an extra B atom in amorphous Ti42Si8N50, in one cell, at the highest saddle of the easiest endless path, with nearby atoms N 1.50, N 1.55, Ti 2.24, Ti 2.44, Ti 2.44, Ti 2.46, Ti 2.83 Å away by r2SCAN meta-GGA (remark: a learned potential made the glass; no mode is imaginary here, as the unstable one also moves the host) -> lowest of the three normal-mode frequencies of boron in a rigid host 211 cm^-1, ν$_2$ of B (fixed host, ν$_1$ ≤ ν$_2$ ≤ ν$_3$) 602 cm^-1, B vib. freq. (highest of 3, fixed host) 840 cm^-1
the transition state for diffusion of B into the Rh(100) surface, 1.7 B atoms/nm², between its most stable site on the surface and that up to 2.15 Å deep by rev-vdW-DF2 -> wavenumber ν̃ of the lower of two localised B modes across the path in a static lattice 203 cm^-1, upper transverse-mode frequency of boron in the rigid-lattice approximation 766 cm^-1
an extra B atom in amorphous TiSi, in one cell, at the most stable site, with nearby atoms Si 2.11, Si 2.15, Si 2.19, Ti 2.30, Ti 2.32, Si 2.37, Ti 2.39, Ti 2.47, Ti 2.77 Å away by r2SCAN meta-GGA (remark: a learned potential made the glass) -> lowest of the three normal-mode frequencies of boron in a rigid host 376 cm^-1, ν$_2$ of B (fixed host, ν$_1$ ≤ ν$_2$ ≤ ν$_3$) 463 cm^-1, B vib. freq. (highest of 3, fixed host) 605 cm^-1
the transition state for diffusion of B into the W(110) surface, 1.8 B atoms/nm², between its most stable site on the surface and that up to 2.15 Å deep by rev-vdW-DF2 -> wavenumber ν̃ of the lower of two localised B modes across the path in a static lattice 357 cm^-1, upper transverse-mode frequency of boron in the rigid-lattice approximation 967 cm^-1